{"formula": "GaN", "sg": "P63mc", "case": "Cu on Ga's site at the threading edge (a-type) dislocation, Burgers vector 1/3⟨11-20⟩, line along [0001], glide plane (1-100), core structure: 8 ring, one defect per 10.4 Å of line", "xc": "r2SCAN", "nearest-neighbor distance of Cu at the dislocation core, charge state -1 [Å]": 1.89, "Löwdin atomic charge of Cu at the dislocation core (defect charge state -1) [e]": 1.10, "m_Hirshfeld(Cu) at the dislocation core, q = -1 [μ_B]": 0.41, "distance from the dislocation core center to the most stable site, q = -1 [Å]": 0.7, "excess Voronoi volume of its most stable site in the clean dislocation core, for charge state -1 [%]": 6.8}